Computed values

clean (100) surface of MgO, Cl atom (in Cl3Si; bonded to Si; Cl-Si 2.03 Å; one of 2 alike) of the adsorbed product of the step Si2Cl6 → SiCl3* + SiCl3* (SiCl3 = trichlorosilyl), adsorption density 0.71 nm⁻² | r²SCAN+rVV10 (remark: the product may have lower forms) | height above the topmost non-hydrogen atom of the adsorbate-free surface 3.1 Å
bare zinc-blende ZnS(110), O atom (bonded to S and Zn of the surface; O-surface S 1.51 Å, O-surface Zn 1.96 Å; one of 2 alike) of reacted O3 (split into 3 × O (on S and Zn)), adsorption density 0.82 nm⁻² | r²SCAN+rVV10 (remark: other products may be lower) | height above the topmost non-hydrogen atom of the adsorbate-free surface 1.4 Å